{"formula": "orthorhombic Ba2YScS5", "sg": "Cmc21", "xc": "r2SCAN+rVV10", "energy spacing of the two uppermost valence bands [eV]": 0.06}
{"formula": "tetragonal LiCaAl3N4", "sg": "I41/a", "xc": "DFT (r2SCAN)", "energy spacing of the two uppermost valence bands [eV]": 0.00}
{"formula": "monoclinic Na3ScU2N6", "sg": "C2/m", "xc": "DFT (r2SCAN)", "energy spacing of the two uppermost valence bands [eV]": 0.28}
{"formula": "orthorhombic Li5NIBr", "sg": "Imm2", "xc": "DFT (r2SCAN)", "energy spacing of the two uppermost valence bands [eV]": 0.05}
{"formula": "orthorhombic Ag2SiTe3", "sg": "Cmc21", "xc": "r2SCAN+rVV10", "energy spacing of the two uppermost valence bands [eV]": 0.06}
{"formula": "KNa3(SeO3)2", "sg": "P-3", "xc": "DFT (r2SCAN)", "energy spacing of the two uppermost valence bands [eV]": 0.53}
{"formula": "triclinic C15H11ClO", "sg": "P-1", "xc": "r2SCAN+rVV10", "energy spacing of the two uppermost valence bands [eV]": 0.10}
{"formula": "triclinic C13H13O5PW", "sg": "P-1", "xc": "r2SCAN+rVV10", "energy spacing of the two uppermost valence bands [eV]": 0.00}
{"formula": "monoclinic K3Dy2ErO6", "sg": "C2/m", "xc": "DFT (r2SCAN)", "energy spacing of the two uppermost valence bands [eV]": 0.00}
{"formula": "hexagonal strontium metaniobate", "sg": "P63/mcm", "xc": "DFT (r2SCAN)", "energy spacing of the two uppermost valence bands [eV]": 0.10}
{"formula": "orthorhombic (H3O)SO3Cl", "sg": "Pnma", "xc": "r2SCAN+rVV10", "energy spacing of the two uppermost valence bands [eV]": 0.00}
{"formula": "monoclinic KCdCl2F", "sg": "P21/m", "xc": "r2SCAN+rVV10", "energy spacing of the two uppermost valence bands [eV]": 0.03}
{"formula": "hexagonal NaBa4Ge3S10Cl", "sg": "P63", "xc": "r2SCAN+rVV10", "energy spacing of the two uppermost valence bands [eV]": 0.00}
{"formula": "orthorhombic Ca3As4", "sg": "Fdd2", "xc": "r2SCAN+rVV10", "energy spacing of the two uppermost valence bands [eV]": 0.07}
{"formula": "monoclinic Sr6Sn2O", "sg": "P21/c", "xc": "DFT (r2SCAN)", "energy spacing of the two uppermost valence bands [eV]": 0.00}
{"formula": "InGaS2", "sg": "C2/c", "xc": "r2SCAN+rVV10", "energy spacing of the two uppermost valence bands [eV]": 1.57}
{"formula": "rhombohedral CsAlH", "sg": "R-3m", "xc": "r2SCAN+rVV10", "energy spacing of the two uppermost valence bands [eV]": 0.00}
{"formula": "monoclinic Rb2LaAcSe4", "sg": "P2/m", "xc": "r2SCAN+rVV10", "energy spacing of the two uppermost valence bands [eV]": 0.00}
{"formula": "monoclinic C13H17NO3", "sg": "Cc", "xc": "r2SCAN+rVV10", "energy spacing of the two uppermost valence bands [eV]": 0.00}
{"formula": "La2(HPO3)3·2H2O", "sg": "P-1", "xc": "DFT (r2SCAN)", "energy spacing of the two uppermost valence bands [eV]": 0.00}
{"formula": "orthorhombic ordered GeSe0.75S0.25", "sg": "Pmn21", "xc": "DFT (r2SCAN)", "energy spacing of the two uppermost valence bands [eV]": 0.00}
{"formula": "monoclinic Rb3Nd2AcS6", "sg": "C2/m", "xc": "r2SCAN+rVV10", "energy spacing of the two uppermost valence bands [eV]": 0.00}
{"formula": "triclinic C14H11ErN2O11", "sg": "P-1", "xc": "r2SCAN+rVV10", "energy spacing of the two uppermost valence bands [eV]": 0.03}
{"formula": "monoclinic C6H18SSi2", "sg": "C2/c", "xc": "r2SCAN+rVV10", "energy spacing of the two uppermost valence bands [eV]": 0.00}
{"formula": "hexagonal TlTaSi3O9", "sg": "P-6c2", "xc": "DFT (r2SCAN)", "energy spacing of the two uppermost valence bands [eV]": 0.01}
{"formula": "rhombohedral Ca2SeI2", "sg": "R-3m", "xc": "r2SCAN+rVV10", "energy spacing of the two uppermost valence bands [eV]": 0.00}
{"formula": "monoclinic magnesium dititanate", "sg": "P21", "xc": "DFT (r2SCAN)", "energy spacing of the two uppermost valence bands [eV]": 0.02}
{"formula": "C14H16BrNO4", "sg": "P21", "xc": "r2SCAN+rVV10", "energy spacing of the two uppermost valence bands [eV]": 0.13}
{"formula": "triclinic K3NS2O6·H2O", "sg": "P-1", "xc": "DFT (r2SCAN)", "energy spacing of the two uppermost valence bands [eV]": 0.01}
{"formula": "triclinic PtGe3P2", "sg": "P1", "xc": "DFT (r2SCAN)", "energy spacing of the two uppermost valence bands [eV]": 0.25}
{"formula": "triclinic C20H24CdCl2N4O10", "sg": "P-1", "xc": "r2SCAN+rVV10", "energy spacing of the two uppermost valence bands [eV]": 0.06}
{"formula": "Cs6MoP4", "sg": "P63mc", "xc": "r2SCAN+rVV10", "energy spacing of the two uppermost valence bands [eV]": 0.27}